Simulation summary

Within rev-vdW-DF2, an ordered monolayer of the phosphonic acid C12H27O3P (R-PO(OH)2 → RPO3* + H2, R = dodecyl) on clean Au(111) (remark: this kind of calculation missed its lab check; without the herringbone reconstruction) is found to have a packing density with the lowest energy per molecule (out of 3.43, 3.92 and 4.58) of 3.92 molecules/nm².